{"formula": "tetragonal YBi2O4Br", "sg": "No. 123", "xc": "rev-vdW-DF2", "net moment [μB per atom]": 0.0}